formula	system	theory	remark	result
α-cristobalite SiO₂(101) terminated by 4.9 non-geminal single silanol groups per nm²	reaction O-TaCl4* + AlHMe2 → O-TaHCl3* + AlMe2Cl (ligand swap with a co-reactant; following O-H* + TaCl5 → O-TaCl4* + HCl; the grafted Ta is bonded to one O and one OH of the surface), 1.63 nm² cell	rev-vdW-DF2//r2SCAN+rVV10	not checked against measurements; that state lies past the path's highest saddle	E_ads before reaction (negative = bound) -1.32 eV
H-covered Ge(100)-(2×1) at 1 ML (one H per dimer atom)	reaction Ge-H* + Ti(NMe2)4 → Ge-Ti(NMe2)3* + HNMe2 (ligand exchange on a hydrogen-ended surface), 1.28 nm² cell	rev-vdW-DF2//r2SCAN+rVV10	not checked against measurements	E_ads before reaction (negative = bound) -0.57 eV; net reaction energy including product desorption, from separated reactants to separated products -0.44 eV; E(adsorbed products) − E(separated reactants), before desorption -0.64 eV; E_des of the gaseous product 0.20 eV